Computed values

Ag5CuSn6 [R-3] / GGA-PBEsol / mean density of states in a window of roughly ±0.4 eV centred on EF: 0.368 states/eV per atom
HfTa2C3 [C2/m], V substituting for Ta, 1 in 10 / GGA-PBE / mean density of states in a window of roughly ±0.4 eV centred on EF: 0.306 states/eV per atom
Cd2AuAg [Fm-3m] / RPBE / mean density of states in a window of roughly ±0.4 eV centred on EF: 0.264 states/eV per atom
LuRu3C [Cmmm], neutral interstitial carbon (C_{i}), biaxial ε∥ = +2.4%, (110) plane in the ordered lattice's basis, cell size 30 atoms / GGA-PBEsol / mean density of states in a window of roughly ±0.4 eV centred on EF: 0.530 states/eV per atom
Ta2WCN2 [Pm] / GGA-PBEsol / mean density of states in a window of roughly ±0.4 eV centred on EF: 0.105 states/eV per atom
Hf4TiN5 [I4/mmm], zirconium atom occupying a hafnium lattice site (Zr_{Hf}) (site 2 of 2), site fraction 1/20 / GGA-PBEsol / mean density of states in a window of roughly ±0.4 eV centred on EF: 0.338 states/eV per atom
HfWN2 [P-6] / LDA / mean density of states in a window of roughly ±0.4 eV centred on EF: 0.160 states/eV per atom
face-centered cubic metallic silver, substitutional palladium (Pd_{Ag}), site fraction 1/27 / r²SCAN (remark: doubtful: the k-mesh, or the interpolation on it, may be too coarse) / mean density of states in a window of roughly ±0.4 eV centred on EF: 0.320 states/eV per atom
Si4C3Ge [P-4m2], neutral Ge vacancy, 32-atom cell / GGA-PBE / mean density of states in a window of roughly ±0.4 eV centred on EF: 0.144 states/eV per atom
NbWTi2O8 [Immm] / r²SCAN / mean density of states in a window of roughly ±0.4 eV centred on EF: 0.506 states/eV per atom
VTaC2 [P4/mmm] / r²SCAN / mean density of states in a window of roughly ±0.4 eV centred on EF: 0.488 states/eV per atom
BaPtAs [P213] / GGA-PBE / mean density of states in a window of roughly ±0.4 eV centred on EF: 0.415 states/eV per atom
face-centered cubic copper / GGA-PBE / mean density of states in a window of roughly ±0.4 eV centred on EF: 0.306 states/eV per atom
RuWO5 [Amm2], nitrogen atom occupying an oxygen lattice site (N_{O}) (next to 2 W), doped with 10% nitrogen, biaxially strained by +0.75% in the ordered crystal's own (100) plane / r²SCAN / mean density of states in a window of roughly ±0.4 eV centred on EF: 0.257 states/eV per atom
TaMo2SnSe6S2 [P-6m2] / PBE+D3(BJ) / mean density of states in a window of roughly ±0.4 eV centred on EF: 0.351 states/eV per atom / formation energy referenced to the P-6m2 phases of TaMo2SnS8 and TaMo2SnSe8: 12.17 meV atom⁻¹
6R-CaSi2 [R-3m] / GGA-PBEsol / mean density of states in a window of roughly ±0.4 eV centred on EF: 0.192 states/eV per atom
Ni2Ga2S4BrCl3, ultrathin sheet / r²SCAN / mean density of states in a window of roughly ±0.4 eV centred on EF: 0.314 states/eV per atom / largest atomic spin magnetic moment: 0.173 μ_B / E_mix (reference: NiGaS2Br2 and NiGaS2Cl2 sheets of the same type): -4.667 meV atom⁻¹
Ru2Fe2PdNi3 [P4mm], silver atom occupying a nickel lattice site (Ag_{Ni}) (site 2 of 3), 16.7% Ag doping / GGA-PBE / mean density of states in a window of roughly ±0.4 eV centred on EF: 1.248 states/eV per atom / spin polarisation of the electronic states near the Fermi level: -22.06 % / M_tot per cell: 15.32 μ_B / largest atomic spin magnetic moment: 2.887 μ_B
TiMo3N4 [P-6m2], neutral Mo vacancy (site 2 of 2), 32-atom cell / GGA-PBE / mean density of states in a window of roughly ±0.4 eV centred on EF: 0.420 states/eV per atom
Heusler LiPd2Ge [Fm-3m] / rev-vdW-DF2 / mean density of states in a window of roughly ±0.4 eV centred on EF: 0.449 states/eV per atom
iridium ditelluride [P-3m1], bismuth atom occupying a tellurium lattice site (Bi_{Te}), site fraction 1/18 / PBE+D3(BJ) / mean density of states in a window of roughly ±0.4 eV centred on EF: 0.443 states/eV per atom
Nb2Co2NiPtSi4 [C222] / GGA-PBE / mean density of states in a window of roughly ±0.4 eV centred on EF: 0.612 states/eV per atom / spin polarisation of the electronic states near the Fermi level: 1.34 % / largest atomic spin magnetic moment: 0.161 μ_B
Ge7C [P-43m] / GFN1-xTB (tight binding) / mean density of states in a window of roughly ±0.4 eV centred on EF: 0.134 states/eV per atom / shear modulus (VRH average): 36.23 GPa / VRH Young's modulus: 94.99 GPa / highest zone-center phonon frequency of the computed cell: 310.7 cm-1 / enthalpy of mixing ΔH_mix with respect to pure Fd-3m carbon and Fd-3m germanium: 429.0 meV atom⁻¹ / ν (Hill average): 0.311
In2AlAsSb2 [P3m1], tin atom occupying an aluminum lattice site (Sn_{Al}), site fraction 1/4 / LDA / mean density of states in a window of roughly ±0.4 eV centred on EF: 0.119 states/eV per atom
Hf3NbO8 [Pmm2], neutral Hf vacancy (site 1 of 2), 24-atom cell / GGA-PBE (remark: doubtful) / mean density of states in a window of roughly ±0.4 eV centred on EF: 0.347 states/eV per atom
AlB2-type magnesium diboride [P6/mmm], iron atom occupying a magnesium lattice site (Fe_{Mg}), site fraction 1/8 / r²SCAN / mean density of states in a window of roughly ±0.4 eV centred on EF: 0.237 states/eV per atom
SrCuP [P63/mmc], zinc atom occupying a copper lattice site (Zn_{Cu}), site fraction 1/8 / GGA-PBEsol / mean density of states in a window of roughly ±0.4 eV centred on EF: 0.239 states/eV per atom
TiCrB [P-62m], chlorine atom occupying a boron lattice site (Cl_{B}) (next to 6 Cr and 3 Ti), 16.7% Cl doping / r2SCAN+rVV10 / mean density of states in a window of roughly ±0.4 eV centred on EF: 0.457 states/eV per atom / spin polarisation of the electronic states near the Fermi level: -25.82 % / M_tot per cell: 7.599 μ_B / largest atomic spin magnetic moment: 1.638 μ_B
Si2CGe [Pm], neutral carbon-site vacancy (V_{C}) (site 1 of 3), simulation box of 24 atoms / GGA-PBEsol / mean density of states in a window of roughly ±0.4 eV centred on EF: 0.205 states/eV per atom
VW3Ge2Si6 [C2/m], Ga substituting for Si (next to 1 Ge, 4 Si, 3 V and 2 W), 1 in 18 / r²SCAN / mean density of states in a window of roughly ±0.4 eV centred on EF: 0.267 states/eV per atom
Ni3FePd5Co3 [P31m] / WC / mean density of states in a window of roughly ±0.4 eV centred on EF: 1.147 states/eV per atom / spin polarisation of the electronic states near the Fermi level: -65.46 % / largest atomic spin magnetic moment: 2.915 μ_B
Ta2AgCu3 [P3m1], neutral antisite tantalum on the silver sublattice (Ta_{Ag}), simulation box of 24 atoms / GGA-PBEsol / mean density of states in a window of roughly ±0.4 eV centred on EF: 0.660 states/eV per atom